r2SCAN-D4//ωB97X-D3(BJ) predicts that an intermediate of the gas-phase ligand exchange Ir(EtCp)(CO)2 + AlH3 → IrH(CO)2 + AlH2(EtCp) (singlet, with both the old and the new bonds) (remark: not checked against measurements) has an enthalpy at 298 K relative to the separated reactants of -76.4 kJ/mol. r2SCAN-D4//ωB97X-D3(BJ) predicts that the reactant complex (RC) for Al(N(CH3)2)3 + O → Al(CH3NCH2)(N(CH3)2)2 + OH, a gas-phase abstraction (triplet) (remark: not checked against measurements) has an enthalpy at 298 K relative to the separated reactants of -278.0 kJ/mol. r2SCAN-D4//ωB97X-D3(BJ) predicts that the post-reaction complex of the ligand exchange Pt(CH3)2(CO)2 + AlH3 → PtH(CH3)(CO)2 + AlH2(CH3) in the gas phase (singlet) (remark: not checked against measurements) has an enthalpy at 298 K relative to the separated reactants of -91.0 kJ/mol. PBE0-D3(BJ)//ωB97X-D3(BJ) gives the reactant complex of the gas-phase oxidative addition Mo(C6H6)(CO)2 + SiH2Cl2 → MoH(SiHCl2)(C6H6)(CO)2 (singlet) (remark: not checked against measurements) an enthalpy at 298 K relative to the separated reactants of -79.0 kJ/mol. PW6B95-D3(BJ)//ωB97X-D3(BJ) predicts that the product complex of the gas-phase reaction Ti(N(CH3)2)4 + Si(NH2)4 → Ti(N(CH3)2)3(NH2) + Si(NH2)3(N(CH3)2) (singlet; second reactant: a molecular model of an amino group; surface modeled: silicon nitride) (remark: not checked against measurements) has an enthalpy at 298 K relative to the separated reactants of -15.7 kJ/mol. r2SCAN-D4//ωB97X-D3(BJ) predicts that the product complex of the gas-phase protolysis TaH3I2 + H2 → TaH4I + HI (singlet) (remark: not checked against measurements) has an enthalpy at 298 K relative to the separated reactants of 136.6 kJ/mol. PBE0-D3(BJ)//ωB97X-D3(BJ) gives the post-reaction complex of the ligand exchange MoH(O)2Cl + AlH3 → MoH2(O)2 + AlH2Cl in the gas phase (singlet) (remark: not checked against measurements) an enthalpy at 298 K relative to the separated reactants of -177.7 kJ/mol. ωB97M-V//ωB97X-D3(BJ) predicts that the post-reaction complex of the ligand exchange BBr3 + AlI3 → BBr2I + AlBrI2 in the gas phase (singlet) (remark: not checked against measurements) has an enthalpy at 298 K relative to the separated reactants of -26.9 kJ/mol. ωB97M-V//ωB97X-D3(BJ) predicts that the reactant complex of the gas-phase oxidative addition Ru(tmm)(CO)2 + Cl2 → Ru(tmm)Cl2(CO)2 (singlet; tmm: trimethylenemethane) (remark: not checked against measurements) has an enthalpy at 298 K relative to the separated reactants of -67.4 kJ/mol. r2SCAN-D4//ωB97X-D3(BJ) gives the pre-reactive complex for the oxidative addition reaction W(CO)5 + HF → WHF(CO)5 in the gas phase (singlet) (remark: not checked against measurements) an enthalpy at 298 K relative to the separated reactants of -49.4 kJ/mol. PBE0-D3(BJ)//ωB97X-D3(BJ) gives the reactant complex of the gas-phase protolysis Al(CH3CH(CH3)O)(CH3)2 + CH3OH → Al(CH3CH(CH3)O)(CH3O)(CH3) + CH4 (singlet) (remark: not checked against measurements) an enthalpy at 298 K relative to the separated reactants of -81.2 kJ/mol. ωB97M-V//ωB97X-D3(BJ) gives the reactant complex of the gas-phase ligand exchange Al(CH3CH(CH3)O)(CH3)2 + Ga(CH3)3 → Al(CH3)3 + Ga(CH3CH(CH3)O)(CH3)2 (singlet) (remark: not checked against measurements) an enthalpy at 298 K relative to the separated reactants of -51.8 kJ/mol. PW6B95-D3(BJ)//ωB97X-D3(BJ) gives the post-reaction complex of the ligand exchange TaH(CH3O)4 + AlH3 → TaH2(CH3O)3 + AlH2(CH3O) in the gas phase (singlet) (remark: not checked against measurements) an enthalpy at 298 K relative to the separated reactants of -159.7 kJ/mol. r2SCAN-D4//ωB97X-D3(BJ) predicts that the product complex for the gas-phase protonolysis reaction RuF5 + HI → RuF4I + HF (quartet) (remark: not checked against measurements) has an enthalpy at 298 K relative to the separated reactants of -124.1 kJ/mol. r2SCAN-D4//ωB97X-D3(BJ) gives the product complex of the gas-phase ligand exchange Rh(hfac)(CO)2 + SiH2I2 → RhI(CO)2 + SiH2IOC(CF3)(CHC(CF3)(O)) (singlet; hfac: hexafluoroacetylacetonate) (remark: not checked against measurements) an enthalpy at 298 K relative to the separated reactants of -32.2 kJ/mol. PBE0-D3(BJ)//ωB97X-D3(BJ) predicts that an intermediate in the gas-phase ligand metathesis CuCl + Ga(CH3)3 → Cu(CH3) + Ga(CH3)2Cl (singlet, with both the old and the new bonds) (remark: not checked against measurements) has an enthalpy at 298 K relative to the separated reactants of -132.1 kJ/mol.